Calculated properties

CCSD(T)//ωB97X-D3(BJ) run on the gas-phase dissociative ionization e⁻ + MeSO3H → CH3SO3⁺ (rearranged) + H + 2 e⁻, parent molecule: methanesulfonic acid (remark: not checked against measurements) finished: thermochemical threshold energy at 0 K = 13.17 eV
B2GP-PLYP-D3(BJ)//ωB97X-D3(BJ) run on gas-phase dissociative electron attachment e⁻ + Ga(O)Me → GaO + CH3⁻ (remark: not checked against measurements) finished: thermochemical threshold energy at 0 K = 3.16 eV
r2SCAN-D4//ωB97X-D3(BJ) run on gas-phase ion-pair formation e⁻ + SiBr(NMe2)2 → Si(NMe2)2⁺ + Br⁻ + e⁻ (remark: not checked against measurements) finished: thermochemical threshold energy at 0 K = 6.43 eV
B2GP-PLYP-D3(BJ)//ωB97X-D3(BJ) run on dissociative electron ionisation of an isolated BBr3(CO) molecule into BBr3⁺, neutral CO and 2 outgoing electrons (remark: not checked against measurements) finished: thermochemical threshold energy at 0 K = 10.39 eV
r2SCAN-D4//ωB97X-D3(BJ) run on the gas-phase dissociative ionization e⁻ + HNO3 → NO3 + H⁺ + 2 e⁻, parent molecule: nitric acid finished: thermochemical threshold energy at 0 K = 17.59 eV
r2SCAN-D4//ωB97X-D3(BJ) run on gas-phase dissociative ionization e⁻ + GaCl(NMe2)2 → GaCl(NMe2)⁺ + NMe2 + 2 e⁻ (remark: not checked against measurements) finished: thermochemical threshold energy at 0 K = 10.15 eV
r2SCAN-D4//ωB97X-D3(BJ) run on gas-phase dissociative electron attachment e⁻ + AlMe(OAc) → AlMe + OAc⁻ (remark: not checked against measurements) finished: thermochemical threshold energy at 0 K = 1.33 eV
PBE0-D3(BJ)//ωB97X-D3(BJ) run on electron attachment to an isolated MoF(OH) molecule with dissociation into neutral MoF and the OH⁻ anion (remark: not checked against measurements) finished: thermochemical threshold energy at 0 K = 2.49 eV
B2GP-PLYP-D3(BJ)//ωB97X-D3(BJ) run on dissociative ionization of gaseous Zr(SH) by electron impact yielding Zr⁺ + SH + 2 e⁻ (remark: not checked against measurements; a ground state's spin is unsure; an atom's spin-orbit lowering may be too small; the neutral has a lower form) finished: thermochemical threshold energy at 0 K = 9.98 eV
ωB97M-V//ωB97X-D3(BJ) run on gas-phase ion-pair formation e⁻ + TeH(NHMe) → TeH⁻ + NHMe⁺ (rearranged) + e⁻ (remark: not checked against measurements) finished: thermochemical threshold energy at 0 K = 5.81 eV
r2SCAN-D4//ωB97X-D3(BJ) run on gas-phase dissociative electron attachment e⁻ + GeMeF → GeF⁻ + CH3 (remark: not checked against measurements) finished: thermochemical threshold energy at 0 K = 1.48 eV
ωB97M-V//ωB97X-D3(BJ) run on dissociative electron ionisation of an isolated Ru(CO)3(N2) molecule into Ru(CO)3⁺, neutral N2 and 2 outgoing electrons (remark: not checked against measurements; unsure, as CCSD(T) disagrees) finished: thermochemical threshold energy at 0 K = 7.96 eV
PBE0-D3(BJ)//ωB97X-D3(BJ) run on the gas-phase dissociative electron attachment e⁻ + Ta(NtBu)(NH2) → Ta(NtBu)⁻ + NH2 (remark: not checked against measurements) finished: thermochemical threshold energy at 0 K = 3.55 eV
PBE0-D3(BJ)//ωB97X-D3(BJ) run on dissociative (e,2e) reaction of gas-phase PH2(OH) leading to neutral PH(OH) and the H⁺ ion (remark: not checked against measurements) finished: thermochemical threshold energy at 0 K = 16.74 eV
ωB97M-V//ωB97X-D3(BJ) run on formation of the SrBr⁺/Br⁻ ion pair in electron collisions with free SrBr2 molecules (remark: not checked against measurements) finished: thermochemical threshold energy at 0 K = 6.61 eV
B2GP-PLYP-D3(BJ)//ωB97X-D3(BJ) run on gas-phase ion-pair formation e⁻ + SiCl3(NEt2) → SiCl2(NEt2)⁺ + Cl⁻ + e⁻ (remark: not checked against measurements) finished: thermochemical threshold energy at 0 K = 7.61 eV
ωB97M-V//ωB97X-D3(BJ) run on dissociative (e,2e) reaction of gas-phase CoF(CO) leading to neutral Co(CO) and the F⁺ ion (remark: not checked against measurements; spin-contaminated) finished: thermochemical threshold energy at 0 K = 22.96 eV
r2SCAN-D4//ωB97X-D3(BJ) run on electron attachment to an isolated B(OH)3 molecule with dissociation into neutral B(OH)2 and the OH⁻ anion (remark: not checked against measurements) finished: thermochemical threshold energy at 0 K = 4.41 eV
PBE0-D3(BJ)//ωB97X-D3(BJ) run on the gas-phase dissociative ionization e⁻ + TiH2Cl2 → TiH2Cl + Cl⁺ + 2 e⁻ (remark: not checked against measurements) finished: thermochemical threshold energy at 0 K = 17.28 eV
CCSD(T)//ωB97X-D3(BJ) run on gas-phase ion-pair formation e⁻ + InH2(NHtBu) → InH(NHtBu)⁺ + H⁻ + e⁻ (remark: not checked against measurements) finished: thermochemical threshold energy at 0 K = 8.56 eV
ωB97M-V//ωB97X-D3(BJ) run on dissociative electron ionisation of an isolated MoOCl(NH2) molecule into MoOCl⁺, neutral NH2 and 2 outgoing electrons (remark: not checked against measurements; a ground state's spin is unsure) finished: thermochemical threshold energy at 0 K = 11.99 eV
r2SCAN-D4//ωB97X-D3(BJ) run on fragmentation of an isolated TeH(SiH3) molecule into TeH⁻ and SiH3 upon electron attachment (remark: not checked against measurements) finished: thermochemical threshold energy at 0 K = 0.53 eV
PBE0-D3(BJ)//ωB97X-D3(BJ) run on formation of the Ir(CO)3⁺/F⁻ ion pair in electron collisions with free IrF(CO)3 molecules (remark: not checked against measurements) finished: thermochemical threshold energy at 0 K = 9.08 eV
B2GP-PLYP-D3(BJ)//ωB97X-D3(BJ) run on the gas-phase dissociative electron attachment e⁻ + Si(OH)(OEt)2 → Si(OEt)2 + OH⁻ (remark: not checked against measurements) finished: thermochemical threshold energy at 0 K = 1.64 eV